formula  space group  method  volume [Å³/atom]
Sn2AuRh2  P4/mbm  DFT (r2SCAN)  17.6
TlLiIBr  P63mc  r2SCAN+rVV10  34.6
MoTi8Sb2  Immm  DFT (r2SCAN)  17.9
CaY4Ag5  P4/mmm  DFT (r2SCAN)  24.1
Sn2Ca5P6  Pbam  DFT (r2SCAN)  23.9
TiGeO3  R-3  r2SCAN+U+rVV10  13.8
BiNF3  C2/c  DFT (r2SCAN)  17.1
Ga3Zn2Ag  Fddd  DFT (r2SCAN)  16.8
IrRb2BrCl5  I4mm  r2SCAN+rVV10  26.7
YNiRu2Ga4  R-3m  DFT (r2SCAN)  15.8
ordered Hf1.5Ti1.5In  Immm  DFT (r2SCAN)  20.3
C13H10ClNO3S  P-1  r2SCAN+rVV10  10.3
BiGa4Pd15  P4/mmm  DFT (r2SCAN)  15.2
Cs3La3ZrSe8  R-3m  r2SCAN+rVV10  36.3
HgAgAt2  P-1  r2SCAN+rVV10  35.7
Ce2LiO2S2  C2/m  DFT (r2SCAN)  17.2